At the r²SCAN level, a (100) slab of Mn2Au5 (C2/m) (Au-terminated, with Au and Mn beneath) shows a surface energy of 1.27 J/m^2.
At the r²SCAN level, the (110) surface of K2Nd(NO3)5·2H2O (Fdd2) (ending in O (out of O3H) over O, NO (out of NO2), half a plane of N, O (out of NO2), OH, O2H, K, NO2, O2H (out of O3H) and O2H) shows a surface energy of 0.19 J/m^2.
According to r²SCAN, a (010) slab of Mg2InSbN4 (Pmn21) (Mg2N2-terminated, with InSbN beneath) has a surface energy of 1.22 J/m^2.
According to r2SCAN+rVV10, the (001) surface of K3Ta2S11 (C2/c) (ending in KS (out of KS2) over S (out of KS2), K, 2 S, KS, Ta2S2, 2 S, 4 S, 2 S, Ta2S2, KS, 2 S, K, KS2, KS2 and K) has a surface energy of 0.25 J/m^2.
At the r²SCAN level, a (10-10) slab of Mn3Ir (P63/mmc) (terminated by 2 Mn, with MnIr beneath) shows a surface energy of 1.73 J/m^2.
According to r²SCAN, a (001) slab of HP-clinoenstatite MgSiO3 (O-terminated, with 2 O beneath) has a surface energy of 1.61 J/m^2.
At the r²SCAN level, a (010) slab of ScMgNi (Cmcm) (Mg-terminated, with Sc beneath) shows a surface energy of 0.84 J/m^2.
At the r2SCAN+rVV10 level, the (100) surface of BaAu2SbAs (P21/m) (ending in Sb over BaAuAs) shows a surface energy of 0.73 J/m^2.